Formula	Symmetry	System	experiment	Method	Remark	Result
orthorhombic OsPSb	Pmn21	-	-	SevenNet-l3i5 (machine-learned potential)	-	bulk modulus B_0 155 GPa
monoclinic AgGaO8Se2	C2/m	-	-	DFT-r2SCAN	-	average electron effective mass 0.42 m_0
tetragonal AlY2Zn	P4/mmm	-	-	DFT-PBEsol	-	cell parameter a 3.517 Å; c 7.203 Å; density ρ 5.035 g/cm³; mean nearest-neighbour distance 3.057 Å
tetragonal Ge2SeSnTe2	I4/mmm	-	-	DFT-r2SCAN	doubtful: the gap is so narrow that the bands may be crossed or inverted	theoretical band gap 0.11 eV
trigonal Bi2P2ScTi3	P3m1	-	-	DFT-PBEsol	-	volume 19.1 A^3/atom
triclinic C10H6Br6N2O2	P-1	-	-	rVV10	-	isotropic shear modulus μ (Hill approximation) 6.48 GPa; E_VRH 16.58 GPa; Poisson's ratio (Hill) 0.279
tetragonal Cs2H5In	P4/mmm	+1% uniaxial strain along [110]	-	DFT-r2SCAN	-	volume 22.3 A^3/atom
VSnS3Se	Pm	-	-	r2SCAN+rVV10	-	magnetic moment 0.17 μB per atom
tetragonal CuPt6Zr	P4/mmm	at 16 GPa	-	PBEsol+SOC	-	N(E) within ~0.2 eV of E_F 0.805 states/eV per atom
cubic InMgRhZr	F-43m	-	-	HSEsol	-	theoretical minimum direct band gap 1.641 eV; directionally averaged hole effective mass (harmonic mean) 0.698 m_0
rhombohedral RbI (rubidium iodide)	R3m	-	RbI (cubic, Fm-3m): density = 3.55 g/cm³ (298 K)	DFT-HSE06	-	density ρ 3.410 g/cm³; mean nearest-neighbour distance 3.715 Å; cell parameter a 5.139 Å; c 27.12 Å; mean bond length between the I site and its 6 nearest neighbours 3.730 Å
rhombohedral AlB5N4P2	R3	-0.5% biaxial strain in the (0001) plane	-	DFT-PBEsol	-	directionally averaged hole effective mass (harmonic mean) 0.747 m_0; total energy per atom referenced to zero strain 0.888 meV per atom; mean in-plane stress σ_∥ (positive = tensile) -3.245 GPa
YHCl2	P63/mmc	-	-	DD-RSH-CAM	-	theoretical band gap 6.61 eV
monoclinic Bi2Ge2Te5	Cm	-	-	DFT-HSE06	-	volume 33.0 A^3/atom
cubic ordered Zr0.75Ti0.25O2	P-43m	at 7.5 GPa	-	rigid-ion Morse (force field)	-	volume 10.8 A^3/atom
tetragonal GeNi2Pt2Si	P4mm	-	-	DFT-r2SCAN	-	bulk modulus B_0 214 GPa
hexagonal Mn5Si3	P63/mcm	+1% biaxial strain in the (0001) plane	-	DFT-r2SCAN	-	lattice strain perpendicular to the (0001) planes -0.563 %
Cd3ZnTe4	P-43m	-	-	evGW@r2SCAN	-	theoretical minimum direct band gap 2.010 eV
HfRu3C	Pm-3m	-	-	DFT-PBEsol	-	theoretical band gap 0.00 eV
monoclinic CrInTe4	P2/m	on the lattice of CrAuTe4	-	DFT-PBEsol	-	N(E) within ~0.4 eV of E_F 0.604 states/eV per atom; max. atomic spin moment m_s 2.728 Bohr magnetons
orthorhombic GaN5Sc3Y	Imm2	-	-	DFT-PBEsol	-	formation energy -1.59 eV per atom
monoclinic C6Cl4Fe2S6	C2/m	at 2 GPa	-	DFT-HSE06	-	theoretical band gap 2.82 eV
MgCd2Zn2O5	P1	P1 order	-	DFT-r2SCAN	-	volume 13.5 A^3/atom
rhombohedral Cs2HgRb2Sb2	R-3m	-1% biaxial strain in the (0001) plane	-	PBEsol+D3	-	theoretical minimum direct band gap 0.926 eV